hydroxylated monoclinic ZrO2(-111) with 4.5 bridging OH nm⁻², reaction O-H* + Ru(tmm)(CO)3 → O-Ru(CO)3(tmm·H)* (Ru(tmm)(CO)3 = tricarbonyl(trimethylenemethane)ruthenium) at a full inhibitor layer of trimethoxy(propyl)silane (bound by Si(nPr)(OMe)3 + H* → SiC5H13O2* + CH4O; 2.3 per nm²), less one molecule per cell,, A = 1.33 nm² per cell
functional: r²SCAN+rVV10
remark: not checked against measurements; from a constrained structure, not a true saddle; the true top may be higher
TS energy relative to separated reactants: 0.10 eV
activation energy E_a referenced to the adsorbed state: 1.21 eV
change in transition-state energy due to the inhibitor (inhibited − uninhibited, most favorable site on each): -0.12 eV

a-Si3N4 with 4.3 NH2/nm² and 4.3 NH/nm², reaction [C2H3O2]* + Hf(OtBu)4 → OtBu* + [C2H3O2]Hf(OtBu)3 (Hf(OtBu)4 = tetrakis(tert-butoxo)hafnium) at a full inhibitor layer of acetic acid (bound by AcOH + NH2* → C2H3O2* + NH3; 4.3 per nm²), less one molecule per cell,, A = 1.16 nm² per cell
functional: optB88-vdW//r²SCAN+rVV10
remark: not checked against measurements; an unconfirmed saddle; its edge-sharing tetrahedra may be unusually reactive; one patch of a glass that a learned potential made; the slab has a lower form
TS energy relative to separated reactants: 1.56 eV

bare Cu(111), reaction [C6H4S]H* + RuO4 → [C6H4S]ORuO2(OH)* at a full inhibitor layer of benzenethiol (bound by PhSH → C6H5S* + ½ H2; 5.4 per nm²), 1.48 nm² cell
functional: r²SCAN+rVV10
remark: not checked against measurements
TS energy relative to separated reactants: 0.08 eV
reaction energy before product desorption, relative to the separated reactants: -1.72 eV

a-SiO2 (4.1 OH/nm²), reaction O-[C3H9Si]* + Hf(MeCp)2Me(OMe) → O-Hf(MeCp)2(OMe)* + [C3H9Si]Me (Hf(MeCp)2Me(OMe) = methoxo(methyl)bis(methylcyclopentadienyl)hafnium) at a full inhibitor layer of (dimethylamino)trimethylsilane (bound by SiMe3(NMe2) + H* → SiC3H9* + C2H7N; 2.8 per nm²), less one molecule per cell,, A = 1.45 nm² per cell
functional: r²SCAN+rVV10
remark: not checked against measurements; an unconfirmed saddle; one patch of a glass that a learned potential made; the slab has a lower form
TS energy relative to separated reactants: 1.36 eV
activation energy E_a referenced to the adsorbed state: 2.35 eV

Si(111) with every top Si atom bearing a single H, etch step (*Si)GeBr3 + H(g) → *Si• + GeHBr3(g) (H• breaking the last Ge-Si back bond, from the Ge side), surface area of 1.15 nm² per cell
functional: RPBE//r²SCAN+rVV10
remark: r2SCAN+rVV10 missed its lab check on barriers; semilocal DFT tends to lower or remove radicals' barriers; the saddle covers only a later part of the step
TS energy relative to separated reactants: 0.05 eV

amorphous Al2O3 with 7.2 OH per nm², reaction O-H* + Ru(EtCp)2 → O-Ru(EtCp)* + EtCpH (Ru(EtCp)2 = bis(ethylcyclopentadienyl)ruthenium) at a full inhibitor layer of butylphosphonic acid (bound by BuPO3H2 + OH* → PC4H10O3* + H2O; 5.4 per nm²), less one molecule per cell,, 1.11 nm² cell
functional: optB88-vdW//r²SCAN+rVV10
remark: not checked against measurements; a structure isn't fully relaxed; from a constrained structure, not a true saddle; one patch of a glass that a learned potential made; the reference layer relaxed to a lower form; the slab has a lower form
TS energy relative to separated reactants: 5.39 eV
activation energy E_a referenced to the adsorbed state: 6.52 eV
change in transition-state energy due to the inhibitor (inhibited − uninhibited, most favorable site on each): 4.85 eV

a-Ta2O5 (4.7 OH/nm²), reaction HfCp(OMe)3 → HfC8H14O3(H)* (in which the surface's O-H bond parts, with what it took from the surface in brackets; HfCp(OMe)3 = (cyclopentadienyl)trimethoxohafnium), A = 1.27 nm² per cell
functional: HSE06-D3(BJ)//r²SCAN+rVV10
remark: r2SCAN+rVV10 missed its lab check on barriers; from a constrained structure, not a true saddle; one patch of a glass that a learned potential made; the slab has a lower form
TS energy relative to separated reactants: -2.28 eV

a-HfO2 (6.7 OH/nm²), reaction [C2H3O2]* + HfCl4 → Cl* + [C2H3O2]HfCl3* at a full inhibitor layer of acetic acid (bound by AcOH + OH* → C2H3O2* + H2O; 6.7 per nm²), less one molecule per cell,, A = 1.19 nm² per cell
functional: optB88-vdW//r²SCAN+rVV10
remark: not checked against measurements; an unconfirmed saddle; one patch of a glass that a learned potential made
TS energy relative to separated reactants: -0.33 eV
activation energy E_a referenced to the adsorbed state: 1.33 eV